DFT results

Mn<sub>2</sub>CrTe<sub>3</sub> (Ibam) was studied in r²SCAN, where its magnetic moment equals 0.00 μB/atom.
a LaCo<sub>2</sub>B<sub>2</sub>(0 0 1) slab (I4/mmm) (nonmagnetic calculation) was studied in r²SCAN, where its surface energy equals 1.59 J/m2.
Ni<sub>2</sub>ZnAs<sub>2</sub> (I4/mmm) was studied in r²SCAN+rVV10, where its volume equals 14.6 Å³/atom.
Fe<sub>2</sub>(S<sub>2</sub>)(SO<sub>4</sub>)<sub>2</sub>·22H<sub>2</sub>O (P-1) (transition: Néel) was studied in r²SCAN linear response, where its Curie-Weiss temperature by linear response equals -275 K.
Within PBEsol against the same mixture, Nb2MoSi2 (P4/mbm) (compare: mixture) is found to have an energy in PBEsol above the mixture of its competing phases of 41 meV per atom.
Ge<sub>5</sub>Se<sub>4</sub>S (Pnma) was studied in r²SCAN+rVV10, where its volume equals 23.1 Å³/atom.
Th3Se2S (Immm) was studied in r²SCAN, where its magnetic moment equals 0.00 μB/atom.
ScRuMoO<sub>6</sub> (P-42<sub>1</sub>m) was studied in r²SCAN, where its volume equals 11.3 Å³/atom.
BaVC (P4/nmm) was studied in r²SCAN, where its volume equals 26.6 Å³/atom.
W2NiCu (P-1) was studied in r²SCAN (remark: the magnetic order is undecided), where its magnetic moment equals 0.00 μB/atom.
Within r²SCAN, Co<sub>6</sub>InN<sub>3</sub> (Cmcm) is found to have a volume of 16.0 Å³/atom.
Within r²SCAN, Y<sub>2</sub>NiSi<sub>2</sub> (C2/m) is found to have a largest atomic moment of 0.17 μB, a magnetisation of 0.08 T and a size of the spin polarisation at Fermi level of 37 %.